We ran r2SCAN+rVV10 with HSE06 band edges on MgBr2(0001) (P-3m1) grown on MoS2(0001) (R3m) and found that its valence band step from MoS2 to MgBr2 is -2.14 eV and its conduction band step from MoS2 to MgBr2 is 1.91 eV.
When KBr(100) (Fm-3m) contacted by Hf2Si(001) (I4/mcm) is calculated with r2SCAN+rVV10 with HSE06 band edges (remark: this method failed a lab check: a barrier's change between two metals on one substrate), the n-type SBH is 0.278 eV and the p-type SBH is 5.24 eV.
When Fe2Na2GeO6 in P43 is calculated with r2SCAN+U, the ferromagnetic stabilization energy relative to the lowest competing magnetic order is -184 meV per magnetic atom.
We ran r2SCAN+rVV10 on GaSb(110) (F-43m) deposited on Dy2O3(110) (Ia-3) and found that its interface separation energy is 0.578 J m⁻², its shortest film–substrate distance is 1.88 Å and its interface dipole Δ is 1.35 eV.
We ran r2SCAN meta-GGA on Cr5B6 in Cmmm and found that its computed VBM–CBM gap is 0.00 eV.
We ran r2SCAN meta-GGA on Ta4MgN3 in P-3 and found that its volume per atom is 12.5 Å3/atom.
When P63/mmc Mg(0001) on Fm-3m Pb(111) is calculated with r2SCAN+rVV10, the interface separation energy is 1.09 J m⁻², the shortest film–substrate distance is 3.08 Å and the Φ(Mg) − Φ(Pb) is 0.244 eV.
When P4/mmm TiAlN2(001) [rock salt (100)] on R-3c InF3(11-20), fit 2 is calculated with r2SCAN+rVV10 with HSE06 band edges (remark: this method failed a lab check: a barrier's change between two metals on one substrate), the n-type SBH is 0.201 eV and the p-type SBH is 6.24 eV.